First-principles data

[r2SCAN+U shifted to the HSE06 gap] VMgF6 in #2: onset of direct absorption at 1 per μm = 3.36 eV, theoretical onset above band gap = 0.05 eV, onset of direct absorption at 10 per μm = 6.19 eV, direct absorption at 589 nm = 0.00 per μm, efficiency of an ideal solar cell 0.5 μm thick by direct absorption = 1.0 %
[r2SCAN+rVV10 shifted to the HSE06 gap] C20H12F6O4 in #2: onset of direct absorption at 1 per μm = 3.11 eV, theoretical onset above band gap = 0.02 eV, onset of direct absorption at 10 per μm = 3.41 eV, direct absorption at 589 nm = 0.00 per μm, efficiency of an ideal solar cell 0.5 μm thick by direct absorption = 3.3 %
[r2SCAN+U shifted to the HSE06 gap] FrCeCl5 in Immm: onset of direct absorption at 1 per μm = 2.98 eV, theoretical onset above band gap = 0.03 eV, onset of direct absorption at 10 per μm = 3.26 eV, direct absorption at 589 nm = 0.00 per μm, efficiency of an ideal solar cell 0.5 μm thick by direct absorption = 4.8 %
[r2SCAN+rVV10 shifted to the HSE06 gap] C11H15CuN3O5 in #2: onset of direct absorption at 1 per μm = 4.22 eV, theoretical onset above band gap = 0.80 eV, onset of direct absorption at 10 per μm = 4.26 eV, direct absorption at 589 nm = 0.00 per μm, efficiency of an ideal solar cell 0.5 μm thick by direct absorption = 0.2 %